Relaxed structures from a DFT study of SiH3N(CH3)2 adsorbed on Ni/Si-terminated NiSi(111) precovered with 0.6 iPr-dad per nm²

They can include metastable forms and reference structures, such as a clean host or a free molecule. Learned potentials proposed many of the starting structures, and made any amorphous part.

A slab (C10H25N3Ni56Si65), relaxed in rev-vdW-DF2 with the first 68 atoms held:
159
Lattice="12.7812 0 0 -2.3901 12.0786 0 0 0 27.5" pbc="T T F"
Si 12.391 1.375 6
Si 5.402 4.395 6
Si 11.195 7.415 6
Si 4.207 10.434 6
Ni 7.761 0.351 6.214
Ni 0.773 3.371 6.214
Ni 6.566 6.391 6.214
Ni -0.422 9.41 6.214
Si 2.795 2.331 6.349
Si 8.588 5.351 6.349
Si 1.6 8.37 6.349
Si 7.393 11.39 6.349
Si 8.068 2.721 6.425
Si 1.08 5.741 6.425
Si 6.873 8.76 6.425
Si -0.115 11.78 6.425
Ni 10.09 1.681 6.56
Ni 3.102 4.701 6.56
Ni 8.895 7.721 6.56
Ni 1.907 10.74 6.56
Si 5.46 0.657 6.774
Si 11.253 3.677 6.774
Si 4.265 6.697 6.774
Si 10.058 9.716 6.774
Ni 4.741 2.824 7.511
Ni 10.534 5.844 7.511
Ni 3.546 8.863 7.511
Ni 9.339 11.883 7.511
Ni 1.213 1.257 7.78
Ni 7.007 4.277 7.78
Ni 0.018 7.296 7.78
Ni 5.811 10.316 7.78
Si 7.483 0.404 8.517
Si 0.494 3.424 8.517
Si 6.288 6.443 8.517
Si -0.701 9.463 8.517
Ni 8.646 2.4 8.731
Ni 1.658 5.42 8.731
Ni 7.451 8.439 8.731
Ni 0.463 11.459 8.731
Si 10.668 1.36 8.866
Si 3.16 1.75 8.942
Si 3.68 4.379 8.866
Si 8.953 4.77 8.942
Si 9.473 7.399 8.866
Si 1.965 7.789 8.942
Si 2.485 10.419 8.866
Si 7.758 10.809 8.942
Ni 5.182 0.71 9.077
Ni 10.975 3.73 9.077
Ni 3.987 6.749 9.077
Ni 9.78 9.769 9.077
Si 6.345 2.706 9.291
Si -0.643 5.725 9.291
Si 5.15 8.745 9.291
Si -1.838 11.765 9.291
Ni -0.167 1.853 10.028
Ni 5.627 4.873 10.028
Ni -1.362 7.892 10.028
Ni 4.432 10.912 10.028
Ni 9.087 0.286 10.296
Ni 2.099 3.305 10.296
Ni 7.892 6.325 10.296
Ni 0.903 9.345 10.296
Si 8.368 2.453 11.033
Si 1.38 5.472 11.033
Si 7.173 8.492 11.033
Si 0.185 11.512 11.033
Ni 3.739 1.423 11.217
Ni 9.504 4.456 11.245
Ni 2.543 7.455 11.241
Ni 8.33 10.509 11.256
Si 5.741 0.373 11.404
Si 11.545 3.399 11.397
Si 4.576 6.41 11.393
Si 9.829 6.843 11.45
Si 10.352 9.447 11.408
Si 2.839 9.83 11.438
Si 11.03 0.796 11.458
Si 4.04 3.774 11.461
Ni 6.068 2.728 11.572
Ni -0.942 5.763 11.584
Ni 4.873 8.771 11.588
Ni -2.124 11.821 11.589
Si 6.048 10.77 11.736
Si 1.46 1.729 11.787
Si 7.217 4.757 11.817
Si 0.245 7.767 11.797
Ni 0.718 3.904 12.529
Ni -0.492 9.951 12.529
Ni 6.516 6.937 12.606
Ni 7.597 0.919 12.7
Ni 9.95 2.348 12.831
Ni 2.948 5.305 12.839
Ni 8.777 8.414 12.848
Ni 1.755 11.35 12.84
Si 3.432 1.343 13.606
Si 9.468 4.492 13.586
Si 2.188 7.361 13.628
Ni 3.297 9.447 13.648
Ni 11.486 0.465 13.691
Ni 4.539 3.46 13.699
Ni 10.389 6.569 13.678
Si 8.032 10.451 13.659
Si -0.451 5.392 13.944
Si 4.851 5.865 13.947
Ni 5.686 10.56 13.892
Ni 1.056 1.599 13.971
Si 6.509 2.449 14.047
Si 11.926 2.858 13.977
Ni -0.125 7.666 14.001
Si 5.18 8.322 13.988
Si 10.738 8.926 14.038
Si -1.735 11.412 13.959
Si 3.708 11.695 13.994
Ni 6.838 4.78 14.135
Si 9.257 0.526 14.209
Si 8.204 6.681 14.233
Si 1.099 9.575 14.237
Si 2.304 3.499 14.271
H 7.813 3.575 14.477
N 6.118 0.227 15.637
C 6.611 1.563 15.888
N 9.043 1.112 15.971
H 11.105 0.945 16.078
Si 6.714 5.568 16.245
N 8.09 6.879 16.188
H 6.849 8.609 16.201
H 2.801 10.601 16.311
H 3.488 0.34 16.399
C 7.954 1.691 16.436
H 5.91 2.156 16.5
H 9.574 5.389 16.527
H 8.59 8.919 16.471
H 10.529 3.321 16.617
H 10.165 7.066 16.635
C 7.756 8.232 16.693
C 3.083 11.581 16.745
C 10.293 1.17 16.793
H 5.601 6.355 16.875
C 9.322 6.399 16.873
C 4.19 0.18 17.233
H 8.083 2.373 17.286
H 7.195 4.655 17.35
C 10.575 2.541 17.393
H 7.674 11.162 17.351
H 4.957 10.788 17.506
H 4.393 1.154 17.706
C 10.257 0.053 17.833
H 11.595 2.542 17.803
H 7.593 8.187 17.783
C 4.065 11.31 17.884
H 9.142 6.379 17.96
H 1.302 11.623 17.981
H 9.888 2.803 18.213
H 6.776 0.17 18.366
H 8.836 12.075 18.351
H 9.468 0.231 18.58
H 3.591 10.685 18.656

A slab (C10H25N3Ni56Si65), relaxed in rev-vdW-DF2 with the first 68 atoms held:
159
Lattice="12.7812 0 0 -2.3901 12.0786 0 0 0 27.5" pbc="T T F"
Si 12.391 1.375 6
Si 5.402 4.395 6
Si 11.195 7.415 6
Si 4.207 10.434 6
Ni 7.761 0.351 6.214
Ni 0.773 3.371 6.214
Ni 6.566 6.391 6.214
Ni -0.422 9.41 6.214
Si 2.795 2.331 6.349
Si 8.588 5.351 6.349
Si 1.6 8.37 6.349
Si 7.393 11.39 6.349
Si 8.068 2.721 6.425
Si 1.08 5.741 6.425
Si 6.873 8.76 6.425
Si -0.115 11.78 6.425
Ni 10.09 1.681 6.56
Ni 3.102 4.701 6.56
Ni 8.895 7.721 6.56
Ni 1.907 10.74 6.56
Si 5.46 0.657 6.774
Si 11.253 3.677 6.774
Si 4.265 6.697 6.774
Si 10.058 9.716 6.774
Ni 4.741 2.824 7.511
Ni 10.534 5.844 7.511
Ni 3.546 8.863 7.511
Ni 9.339 11.883 7.511
Ni 1.213 1.257 7.78
Ni 7.007 4.277 7.78
Ni 0.018 7.296 7.78
Ni 5.811 10.316 7.78
Si 7.483 0.404 8.517
Si 0.494 3.424 8.517
Si 6.288 6.443 8.517
Si -0.701 9.463 8.517
Ni 8.646 2.4 8.731
Ni 1.658 5.42 8.731
Ni 7.451 8.439 8.731
Ni 0.463 11.459 8.731
Si 10.668 1.36 8.866
Si 3.16 1.75 8.942
Si 3.68 4.379 8.866
Si 8.953 4.77 8.942
Si 9.473 7.399 8.866
Si 1.965 7.789 8.942
Si 2.485 10.419 8.866
Si 7.758 10.809 8.942
Ni 5.182 0.71 9.077
Ni 10.975 3.73 9.077
Ni 3.987 6.749 9.077
Ni 9.78 9.769 9.077
Si 6.345 2.706 9.291
Si -0.643 5.725 9.291
Si 5.15 8.745 9.291
Si -1.838 11.765 9.291
Ni -0.167 1.853 10.028
Ni 5.627 4.873 10.028
Ni -1.362 7.892 10.028
Ni 4.432 10.912 10.028
Ni 9.087 0.286 10.296
Ni 2.099 3.305 10.296
Ni 7.892 6.325 10.296
Ni 0.903 9.345 10.296
Si 8.368 2.453 11.033
Si 1.38 5.472 11.033
Si 7.173 8.492 11.033
Si 0.185 11.512 11.033
Ni 3.741 1.418 11.214
Ni 2.542 7.455 11.23
Ni 8.331 10.505 11.243
Ni 9.514 4.467 11.278
Si 5.742 0.37 11.411
Si 11.529 3.392 11.413
Si 4.56 6.393 11.423
Si 10.339 9.43 11.411
Si 11.029 0.79 11.461
Si 4.044 3.767 11.484
Si 9.83 6.833 11.46
Si 2.839 9.825 11.45
Ni 6.071 2.727 11.578
Ni -0.935 5.763 11.579
Ni 4.869 8.77 11.59
Ni -2.126 11.809 11.583
Si 6.052 10.762 11.729
Si 1.46 1.718 11.786
Si 7.225 4.75 11.754
Si 0.252 7.761 11.785
Ni 0.705 3.889 12.525
Ni -0.495 9.934 12.519
Ni 6.478 6.95 12.609
Ni 7.617 0.904 12.684
Ni 2.937 5.3 12.837
Ni 1.753 11.347 12.848
Ni 9.927 2.33 12.858
Ni 8.758 8.377 12.861
Si 3.443 1.342 13.607
Si 2.202 7.359 13.621
Si 8.03 10.423 13.632
Ni 11.499 0.434 13.684
Ni 4.571 3.436 13.722
Si 9.132 4.373 13.666
Ni 10.307 6.457 13.686
Ni 3.283 9.467 13.674
Ni 6.827 4.74 13.936
Si -0.527 5.331 13.929
Ni 5.673 10.546 13.884
Ni 1.059 1.584 13.969
Si 6.659 2.524 14.028
Si 11.91 2.814 13.971
Si 4.843 5.821 13.998
Ni -0.139 7.607 13.976
Si 5.15 8.315 13.992
Si 10.734 8.862 13.995
Si -1.713 11.39 13.951
Si 3.717 11.731 13.995
Si 9.273 0.477 14.2
Si 2.319 3.486 14.248
Si 8.122 6.622 14.248
Si 1.073 9.543 14.246
N 6.128 0.321 15.619
C 6.716 1.619 15.874
N 9.104 1.001 15.983
H 11.123 0.569 16.121
H 9.125 8.811 16.198
H 7.341 8.963 16.18
N 8.05 6.964 16.262
H 2.629 10.8 16.275
H 3.532 0.72 16.42
C 8.055 1.651 16.447
H 6.048 2.261 16.471
H 5.933 7.014 16.489
H 10.915 2.991 16.643
H 9.3 4.626 16.607
H 6.653 5.391 16.618
H 10.737 6.688 16.633
C 8.188 8.41 16.613
C 3.023 11.733 16.723
C 10.338 0.904 16.824
C 6.79 6.449 16.884
Si 9.457 6.045 17.002
C 4.216 0.456 17.24
H 8.22 2.299 17.318
C 10.796 2.226 17.424
H 4.801 10.72 17.45
H 7.39 10.968 17.415
H 4.527 1.385 17.744
H 8.188 8.525 17.71
C 3.977 11.332 17.847
H 11.778 2.074 17.895
C 7.749 11.896 17.879
H 6.841 6.57 17.978
H 1.265 11.933 17.971
H 10.11 2.603 18.2
H 6.797 0.142 18.34
H 8.703 11.691 18.386
H 9.187 6.195 18.47
H 9.401 0.129 18.635
H 3.443 10.751 18.615

A slab (C10H25N3Ni56Si65), relaxed in rev-vdW-DF2 with the first 68 atoms held:
159
Lattice="12.7812 0 0 -2.3901 12.0786 0 0 0 27.5" pbc="T T F"
Si 12.391 1.375 6
Si 5.402 4.395 6
Si 11.195 7.415 6
Si 4.207 10.434 6
Ni 7.761 0.351 6.214
Ni 0.773 3.371 6.214
Ni 6.566 6.391 6.214
Ni -0.422 9.41 6.214
Si 2.795 2.331 6.349
Si 8.588 5.351 6.349
Si 1.6 8.37 6.349
Si 7.393 11.39 6.349
Si 8.068 2.721 6.425
Si 1.08 5.741 6.425
Si 6.873 8.76 6.425
Si -0.115 11.78 6.425
Ni 10.09 1.681 6.56
Ni 3.102 4.701 6.56
Ni 8.895 7.721 6.56
Ni 1.907 10.74 6.56
Si 5.46 0.657 6.774
Si 11.253 3.677 6.774
Si 4.265 6.697 6.774
Si 10.058 9.716 6.774
Ni 4.741 2.824 7.511
Ni 10.534 5.844 7.511
Ni 3.546 8.863 7.511
Ni 9.339 11.883 7.511
Ni 1.213 1.257 7.78
Ni 7.007 4.277 7.78
Ni 0.018 7.296 7.78
Ni 5.811 10.316 7.78
Si 7.483 0.404 8.517
Si 0.494 3.424 8.517
Si 6.288 6.443 8.517
Si -0.701 9.463 8.517
Ni 8.646 2.4 8.731
Ni 1.658 5.42 8.731
Ni 7.451 8.439 8.731
Ni 0.463 11.459 8.731
Si 10.668 1.36 8.866
Si 3.16 1.75 8.942
Si 3.68 4.379 8.866
Si 8.953 4.77 8.942
Si 9.473 7.399 8.866
Si 1.965 7.789 8.942
Si 2.485 10.419 8.866
Si 7.758 10.809 8.942
Ni 5.182 0.71 9.077
Ni 10.975 3.73 9.077
Ni 3.987 6.749 9.077
Ni 9.78 9.769 9.077
Si 6.345 2.706 9.291
Si -0.643 5.725 9.291
Si 5.15 8.745 9.291
Si -1.838 11.765 9.291
Ni -0.167 1.853 10.028
Ni 5.627 4.873 10.028
Ni -1.362 7.892 10.028
Ni 4.432 10.912 10.028
Ni 9.087 0.286 10.296
Ni 2.099 3.305 10.296
Ni 7.892 6.325 10.296
Ni 0.903 9.345 10.296
Si 8.368 2.453 11.033
Si 1.38 5.472 11.033
Si 7.173 8.492 11.033
Si 0.185 11.512 11.033
Ni 3.738 1.419 11.216
Ni 2.544 7.455 11.234
Ni 9.513 4.465 11.277
Ni 8.329 10.505 11.257
Si 5.738 0.37 11.409
Si 11.532 3.391 11.417
Si 4.561 6.387 11.431
Si 10.337 9.434 11.405
Si 2.832 9.829 11.446
Si 11.03 0.791 11.457
Si 4.043 3.768 11.487
Si 9.83 6.833 11.456
Ni 6.07 2.727 11.578
Ni -0.934 5.761 11.577
Ni 4.86 8.771 11.573
Ni -2.125 11.81 11.581
Si 6.053 10.759 11.727
Si 1.457 1.722 11.788
Si 7.221 4.75 11.765
Si 0.252 7.758 11.786
Ni 0.704 3.895 12.537
Ni -0.491 9.935 12.509
Ni 6.486 6.944 12.601
Ni 7.614 0.9 12.677
Ni 2.947 5.305 12.847
Ni 1.747 11.349 12.848
Ni 9.927 2.327 12.859
Ni 8.759 8.375 12.873
Si 3.442 1.344 13.609
Si 2.189 7.357 13.625
Ni 11.498 0.424 13.674
Ni 4.58 3.435 13.722
Si 9.149 4.378 13.659
Ni 10.312 6.456 13.669
Ni 3.266 9.47 13.669
Si 8.02 10.407 13.666
Si -0.536 5.333 13.942
Si 5.118 8.303 13.928
Ni 5.662 10.536 13.879
Si -1.704 11.395 13.946
Ni 1.058 1.59 13.972
Si 6.671 2.521 14.029
Si 11.904 2.81 13.981
Ni 6.84 4.744 13.963
Si 4.857 5.823 14.033
Ni -0.145 7.607 13.979
Si 10.742 8.869 13.962
Si 3.713 11.73 13.99
Si 9.271 0.467 14.184
Si 2.326 3.489 14.248
Si 8.133 6.621 14.253
Si 1.062 9.545 14.25
N 6.117 0.322 15.613
C 6.729 1.61 15.875
N 9.11 0.964 15.975
H 11.15 0.626 16.061
N 8.061 6.932 16.276
H 6.768 8.618 16.262
H 9.217 8.715 16.305
H 2.597 10.814 16.262
H 3.538 0.759 16.442
H 5.935 7.041 16.413
C 8.064 1.597 16.462
H 6.071 2.254 16.482
H 10.169 7.215 16.463
H 9.323 4.57 16.559
C 6.816 7.621 16.727
C 3.012 11.735 16.716
C 10.35 0.821 16.8
H 6.831 4.56 16.796
C 9.238 7.715 16.763
H 10.823 2.939 16.902
Si 8.11 5.269 17.043
H 7.557 10.784 17.079
C 4.224 0.473 17.253
H 8.227 2.188 17.374
H 4.783 10.689 17.413
C 10.742 2.071 17.573
C 7.825 11.662 17.686
H 4.556 1.39 17.765
H 6.822 7.725 17.825
C 3.969 11.303 17.827
H 9.19 7.812 17.86
H 11.734 1.904 18.019
H 1.269 11.952 17.983
H 8.783 11.46 18.188
H 6.802 0.099 18.333
H 10.048 2.309 18.395
H 8.247 5.601 18.5
H 7.048 11.804 18.453
H 3.433 10.714 18.587

A slab (C10H25N3Ni56Si65), relaxed in rev-vdW-DF2 with the first 68 atoms held:
159
Lattice="12.7812 0 0 -2.3901 12.0786 0 0 0 27.5" pbc="T T F"
Si 12.391 1.375 6
Si 5.402 4.395 6
Si 11.195 7.415 6
Si 4.207 10.434 6
Ni 7.761 0.351 6.214
Ni 0.773 3.371 6.214
Ni 6.566 6.391 6.214
Ni -0.422 9.41 6.214
Si 2.795 2.331 6.349
Si 8.588 5.351 6.349
Si 1.6 8.37 6.349
Si 7.393 11.39 6.349
Si 8.068 2.721 6.425
Si 1.08 5.741 6.425
Si 6.873 8.76 6.425
Si -0.115 11.78 6.425
Ni 10.09 1.681 6.56
Ni 3.102 4.701 6.56
Ni 8.895 7.721 6.56
Ni 1.907 10.74 6.56
Si 5.46 0.657 6.774
Si 11.253 3.677 6.774
Si 4.265 6.697 6.774
Si 10.058 9.716 6.774
Ni 4.741 2.824 7.511
Ni 10.534 5.844 7.511
Ni 3.546 8.863 7.511
Ni 9.339 11.883 7.511
Ni 1.213 1.257 7.78
Ni 7.007 4.277 7.78
Ni 0.018 7.296 7.78
Ni 5.811 10.316 7.78
Si 7.483 0.404 8.517
Si 0.494 3.424 8.517
Si 6.288 6.443 8.517
Si -0.701 9.463 8.517
Ni 8.646 2.4 8.731
Ni 1.658 5.42 8.731
Ni 7.451 8.439 8.731
Ni 0.463 11.459 8.731
Si 10.668 1.36 8.866
Si 3.16 1.75 8.942
Si 3.68 4.379 8.866
Si 8.953 4.77 8.942
Si 9.473 7.399 8.866
Si 1.965 7.789 8.942
Si 2.485 10.419 8.866
Si 7.758 10.809 8.942
Ni 5.182 0.71 9.077
Ni 10.975 3.73 9.077
Ni 3.987 6.749 9.077
Ni 9.78 9.769 9.077
Si 6.345 2.706 9.291
Si -0.643 5.725 9.291
Si 5.15 8.745 9.291
Si -1.838 11.765 9.291
Ni -0.167 1.853 10.028
Ni 5.627 4.873 10.028
Ni -1.362 7.892 10.028
Ni 4.432 10.912 10.028
Ni 9.087 0.286 10.296
Ni 2.099 3.305 10.296
Ni 7.892 6.325 10.296
Ni 0.903 9.345 10.296
Si 8.368 2.453 11.033
Si 1.38 5.472 11.033
Si 7.173 8.492 11.033
Si 0.185 11.512 11.033
Ni 3.727 1.42 11.231
Ni 9.522 4.44 11.233
Ni 8.338 10.478 11.214
Ni 2.537 7.488 11.255
Si 5.747 0.371 11.41
Si 11.527 3.367 11.415
Si 4.546 6.407 11.411
Si 9.826 6.807 11.446
Si 10.341 9.433 11.411
Si 11.029 0.746 11.492
Si 4.03 3.791 11.488
Si 2.849 9.849 11.453
Ni 6.053 2.74 11.571
Ni -0.93 5.745 11.578
Ni 4.865 8.788 11.58
Ni -2.111 11.79 11.577
Si 0.257 7.739 11.732
Si 1.442 1.736 11.775
Si 7.23 4.742 11.794
Si 6.058 10.782 11.789
Ni 7.691 0.886 12.544
Ni 0.685 3.908 12.529
Ni 6.484 6.922 12.534
Ni -0.56 9.961 12.675
Ni 8.748 8.327 12.849
Ni 1.747 11.391 12.846
Ni 9.936 2.29 12.85
Ni 2.957 5.358 12.851
Si 3.389 1.377 13.629
Si 9.178 4.332 13.633
Si 8.046 10.405 13.609
Ni 11.565 0.426 13.728
Ni 4.513 3.479 13.717
Ni 10.291 6.428 13.663
Si 2.261 7.404 13.668
Ni 3.315 9.504 13.672
Si 6.444 2.341 13.94
Ni -0.096 7.501 13.893
Si 5.27 8.392 13.946
Ni 1.061 1.722 13.963
Si 11.863 2.812 14.027
Ni 6.835 4.617 13.99
Si -0.615 5.262 13.983
Si 4.911 5.861 14.025
Si 10.726 8.689 13.981
Ni 5.653 10.665 13.971
Si -1.52 11.584 14.025
Si 3.714 11.892 13.97
Si 9.318 0.472 14.244
Si 2.3 3.596 14.238
Si 8.085 6.524 14.228
Si 1.091 9.538 14.197
N 10.776 9.341 15.606
C -1.466 10.664 15.847
H 2.99 9.946 16.03
N 0.924 10.11 15.967
H 9.772 7.693 16.316
H 8.143 9.581 16.362
C -0.127 10.756 16.416
H -2.156 11.284 16.439
C 10.093 8.669 16.729
C 2.184 10.089 16.773
H 4.78 0.176 16.85
H 0.827 2.033 16.916
H 3.514 2.594 17.005
H 1.978 7.943 17.098
C 8.838 9.409 17.198
H 0.016 11.463 17.248
H -0.853 7.814 17.523
C 2.461 11.384 17.521
C 2.162 8.859 17.68
H 9.078 10.383 17.654
H -0.042 0.833 17.907
C 11.059 8.387 17.879
H 3.487 11.347 17.915
C 0.614 1.721 17.951
H 8.315 8.809 17.958
H 3.134 8.756 18.184
H -1.361 9.324 18.335
H 0.037 2.53 18.446
H 1.377 8.95 18.446
H 1.781 11.536 18.373
Si 3.169 2.526 18.453
N 1.854 1.397 18.656
H 10.555 7.808 18.666
H 2.833 3.913 18.926
H 4.312 2.013 19.263
H -1.372 11.985 19.892
C 1.608 0.837 19.979
H 2.558 0.593 20.476
H 1.04 1.524 20.641

A slab (C10H25N3Ni56Si65), relaxed in rev-vdW-DF2 with the first 68 atoms held:
159
Lattice="12.7812 0 0 -2.3901 12.0786 0 0 0 27.5" pbc="T T F"
Si 12.391 1.375 6
Si 5.402 4.395 6
Si 11.195 7.415 6
Si 4.207 10.434 6
Ni 7.761 0.351 6.214
Ni 0.773 3.371 6.214
Ni 6.566 6.391 6.214
Ni -0.422 9.41 6.214
Si 2.795 2.331 6.349
Si 8.588 5.351 6.349
Si 1.6 8.37 6.349
Si 7.393 11.39 6.349
Si 8.068 2.721 6.425
Si 1.08 5.741 6.425
Si 6.873 8.76 6.425
Si -0.115 11.78 6.425
Ni 10.09 1.681 6.56
Ni 3.102 4.701 6.56
Ni 8.895 7.721 6.56
Ni 1.907 10.74 6.56
Si 5.46 0.657 6.774
Si 11.253 3.677 6.774
Si 4.265 6.697 6.774
Si 10.058 9.716 6.774
Ni 4.741 2.824 7.511
Ni 10.534 5.844 7.511
Ni 3.546 8.863 7.511
Ni 9.339 11.883 7.511
Ni 1.213 1.257 7.78
Ni 7.007 4.277 7.78
Ni 0.018 7.296 7.78
Ni 5.811 10.316 7.78
Si 7.483 0.404 8.517
Si 0.494 3.424 8.517
Si 6.288 6.443 8.517
Si -0.701 9.463 8.517
Ni 8.646 2.4 8.731
Ni 1.658 5.42 8.731
Ni 7.451 8.439 8.731
Ni 0.463 11.459 8.731
Si 10.668 1.36 8.866
Si 3.16 1.75 8.942
Si 3.68 4.379 8.866
Si 8.953 4.77 8.942
Si 9.473 7.399 8.866
Si 1.965 7.789 8.942
Si 2.485 10.419 8.866
Si 7.758 10.809 8.942
Ni 5.182 0.71 9.077
Ni 10.975 3.73 9.077
Ni 3.987 6.749 9.077
Ni 9.78 9.769 9.077
Si 6.345 2.706 9.291
Si -0.643 5.725 9.291
Si 5.15 8.745 9.291
Si -1.838 11.765 9.291
Ni -0.167 1.853 10.028
Ni 5.627 4.873 10.028
Ni -1.362 7.892 10.028
Ni 4.432 10.912 10.028
Ni 9.087 0.286 10.296
Ni 2.099 3.305 10.296
Ni 7.892 6.325 10.296
Ni 0.903 9.345 10.296
Si 8.368 2.453 11.033
Si 1.38 5.472 11.033
Si 7.173 8.492 11.033
Si 0.185 11.512 11.033
Ni 9.527 4.444 11.236
Ni 2.536 7.455 11.192
Ni 3.738 1.453 11.258
Ni 8.337 10.502 11.258
Si 5.747 0.392 11.407
Si 11.038 0.779 11.447
Si 11.541 3.389 11.395
Si 4.56 6.412 11.4
Si 10.35 9.429 11.399
Si 4.048 3.796 11.462
Si 9.838 6.8 11.464
Si 2.836 9.833 11.455
Ni 6.071 2.745 11.583
Ni -0.899 5.762 11.611
Ni 4.863 8.778 11.594
Ni -2.119 11.798 11.589
Si 6.053 10.765 11.737
Si 1.463 1.709 11.759
Si 7.237 4.763 11.773
Si 0.239 7.773 11.841
Ni 6.504 6.934 12.535
Ni 0.697 3.898 12.57
Ni -0.502 9.953 12.571
Ni 7.616 0.915 12.691
Ni 9.903 2.305 12.816
Ni 2.956 5.346 12.818
Ni 8.756 8.355 12.839
Ni 1.771 11.394 12.837
Si 9.177 4.381 13.618
Si 2.298 7.422 13.55
Ni 11.49 0.423 13.672
Si 3.398 1.395 13.657
Ni 4.542 3.465 13.702
Ni 10.315 6.481 13.688
Ni 3.34 9.492 13.685
Si 8.033 10.407 13.664
Ni 1.048 1.618 13.929
Si 11.853 2.775 13.903
Ni 5.7 10.543 13.899
Si 6.617 2.531 14.024
Ni 6.859 4.739 13.96
Si -0.607 5.249 14.011
Si 4.9 5.857 13.986
Si 5.218 8.304 14.006
Si 10.678 8.879 13.972
Si -1.713 11.43 13.964
Si 3.745 11.739 14.009
Ni -0.12 7.728 14.134
Si 9.27 0.492 14.219
Si 1.159 9.629 14.191
Si 2.294 3.632 14.256
Si 8.106 6.608 14.268
N 6.146 0.312 15.634
H -0.054 7.676 15.71
Si 0.776 6.084 15.784
C 6.671 1.636 15.865
N 9.079 1.112 15.985
N 1.921 4.242 16.008
H 11.153 1.157 16.066
H 2.066 6.783 16.122
H 0.114 3.173 16.318
H 3.76 5.286 16.274
H 2.82 10.706 16.342
H 3.522 0.452 16.409
C 8.012 1.749 16.415
H 5.984 2.267 16.453
C 10.33 1.135 16.804
C 1.093 3.301 16.798
C 3.14 4.543 16.792
C 3.113 11.689 16.759
H 1.577 2.311 16.876
H 3.742 3.631 16.945
H 7.949 11.035 16.89
H 10.361 3.293 17.149
H 0.014 5.856 17.063
C 4.226 0.305 17.244
H 8.154 2.47 17.227
H 4.979 10.886 17.527
C 8.038 11.895 17.571
H 4.442 1.286 17.699
C 10.466 2.351 17.71
H 0.941 3.713 17.809
H 2.849 4.953 17.773
C 4.097 11.429 17.898
H 1.339 11.766 18.007
H 9.015 11.833 18.074
H 11.47 2.333 18.158
H 7.245 11.823 18.331
H 6.824 0.295 18.359
H 9.745 2.346 18.542
H 3.619 10.828 18.686
